compound; symmetry; case; functional; remark; result; measured
CaAgF3; R3c; -; DFT-PBEsol; -; mean electron mass 0.55 electron masses; -
rhombohedral GaSb; #166; -; DFT-r2SCAN; -; calculated smallest direct gap 0.343 eV; GaSb (ZnS type, F-43m): band gap 0.7 eV (298 K)
tetragonal Pt5AlSn; #123; neutral Al_{Sn}, 28-atom cell; DFT-HSE06; -; density of states within about 0.4 eV of the Fermi level 0.358 states/eV per atom; -
Fe8Zn; I4/mmm; neutral B interstitial, 27-atom cell, Zn-rich; BEEF-vdW; doubtful: it includes the strain energy of another functional's geometry; defect formation energy 1.43 eV; -
tetragonal Rh2Pt; #139; (101) face, 10.5 Å film; rev-vdW-DF2; doubtful: it includes the strain energy of another functional's geometry; surface energy 2.59 J/m²; -
rhombohedral Sr2PtAl; #160; -; r2SCAN+SOC; -; "density of states within about 0.2 eV of the Fermi level 0.776 states/eV per atom; mean Fermi velocity 4.220 10⁵ m/s"; -
monoclinic YNiAu; #14; (001) face, 13.7 Å film; DFT-r2SCAN; -; "mean distance to the nearest neighbour 2.562 Å; distance between the film's outermost nuclei 12.91 Å; shortest distance between two atoms 2.296 Å"; -
hexagonal ordered WSe1.5Te0.5; #187; neutral Se_{i}, 48-atom cell, from the pure elements; PET-MAD-S 1.6 (machine-learned potential); doubtful: it includes the strain energy of another functional's geometry; defect formation energy 1.70 eV; -